First-principles data

1. CoRuSe4 [P21/c]: DFT (r2SCAN) shear modulus G 74 GPa, modulus of elasticity in tension 181 GPa
2. monoclinic Y5Al [C2/m]: r²SCAN+rVV10 shear modulus G 29 GPa, modulus of elasticity in tension 71 GPa
3. tetragonal RbAg2AsS4 [I-42m]: r²SCAN+rVV10 shear modulus G 10 GPa, modulus of elasticity in tension 28 GPa
4. monoclinic Ba(BF4)2 [C2/m]: r²SCAN+rVV10 shear modulus G 18 GPa, modulus of elasticity in tension 49 GPa
5. triclinic As2OSe2 [P-1]: r²SCAN+rVV10 shear modulus G 14 GPa, modulus of elasticity in tension 33 GPa
6. monoclinic Cu2HgSnTe3S [Cm]: DFT (r2SCAN) shear modulus G 21 GPa, modulus of elasticity in tension 56 GPa
7. orthorhombic La4Ni3Ir [Pmm2]: DFT (r2SCAN) shear modulus G 15 GPa, modulus of elasticity in tension 42 GPa
8. BaMg5As4 [P-3m1]: r²SCAN+rVV10 shear modulus G 29 GPa, modulus of elasticity in tension 74 GPa
9. cubic Ti4O3N [Pm-3m]: DFT (r2SCAN) shear modulus G 111 GPa, modulus of elasticity in tension 287 GPa
10. In2AlN3 [Cmc21]: DFT (r2SCAN) shear modulus G 77 GPa, modulus of elasticity in tension 200 GPa
11. SrCd3O4 [Cmmm]: DFT (r2SCAN) shear modulus G 53 GPa, modulus of elasticity in tension 139 GPa
12. orthorhombic Mo2B3 [Cmcm]: DFT (r2SCAN) shear modulus G 178 GPa, modulus of elasticity in tension 451 GPa
13. Ca2MnGaO5 [Pnma]: DFT (r2SCAN) shear modulus G 60 GPa, modulus of elasticity in tension 157 GPa
14. monoclinic SrGeSe2 [P21/c]: DFT (r2SCAN) shear modulus G 10 GPa, modulus of elasticity in tension 25 GPa
15. tetragonal Sc2CoIn [P4/mmm]: DFT (r2SCAN) shear modulus G 53 GPa, modulus of elasticity in tension 131 GPa
16. orthorhombic Tb2Ni3B6 [Cmmm]: DFT (r2SCAN) shear modulus G 147 GPa, modulus of elasticity in tension 352 GPa
17. tetragonal Cu2MgSiSe4 [I-42m]: DFT (r2SCAN) shear modulus G 26 GPa, modulus of elasticity in tension 70 GPa
18. hexagonal Ba2Mn2Bi2O [P63/mmc]: DFT (r2SCAN) shear modulus G 26 GPa, modulus of elasticity in tension 65 GPa
19. rhombohedral In3Se2 [R-3m]: DFT (r2SCAN) shear modulus G 19 GPa, modulus of elasticity in tension 50 GPa
20. hexagonal BaPdBi [P-6m2]: DFT (r2SCAN) shear modulus G 17 GPa, modulus of elasticity in tension 45 GPa
21. cubic MgPdTe [F-43m]: DFT (r2SCAN) shear modulus G 24 GPa, modulus of elasticity in tension 66 GPa
22. orthorhombic La4ZnTe3 [Cmmm]: r²SCAN+rVV10 shear modulus G 27 GPa, modulus of elasticity in tension 69 GPa
23. triclinic NiAsO3 [P1]: DFT (r2SCAN) shear modulus G 49 GPa, modulus of elasticity in tension 126 GPa
24. YMo2Al4 [I4/mmm]: DFT (r2SCAN) shear modulus G 93 GPa, modulus of elasticity in tension 229 GPa